Computed values

compound, system, theory, remark, ¹⁷O NMR quadrupolar coupling parameter C_Q [MHz], asymmetry η_Q of the quadrupole coupling tensor
low-density non-crystalline InGaZnO4 (mass density 5.53 g/cm³), "O atom (bonded to 1 In, 1 Ga and 2 Zn; 3.92 Å from the defect) at an O vacancy holding one H (charge +1; as H on metal; the missing O was bonded to 3 Ga and 1 Zn; nearest metals Ga at 2.1 Å, Zn at 2.2 Å, Ga at 2.4 Å, Ga at 2.5 Å and Ga at 3.1 Å)", r²SCAN, such values missed their lab check; a learned potential made the glass; the structure isn't a minimum in HSE06, -1.92, 0.87